DFT results

compound  case  method  remark  ¹¹⁵In quadrupole coupling C_Q (eQV_zz/h) [MHz]
amorphous oxide of In and Zn in the atomic ratio 5:1  In atom (bonded to 6 O; to 5 O without the defect; 2.62 Å from the defect) at interstitial H (charge +1; as a hydroxyl; nearest metals In at 2.6 Å, In at 2.7 Å, In at 2.7 Å, In at 2.8 Å and In at 2.8 Å)  HSE06 on r2SCAN geometries  such values missed their lab check, which had only other elements; a learned potential made the glass  -207
amorphous oxide of In and Zn in the atomic ratio 1:1  In atom (bonded to 5 O; to 6 O without the defect; 2.80 Å from the defect) at an O vacancy holding two H (charge +2; as one H on metal and a hydroxyl; the missing O was bonded to 3 In and 1 Zn; nearest metals Zn at 1.8 Å, In at 2.2 Å, In at 2.3 Å, In at 2.8 Å and In at 3.0 Å)  HSE06 on r2SCAN geometries  such values missed their lab check, which had only other elements; a learned potential made the glass  162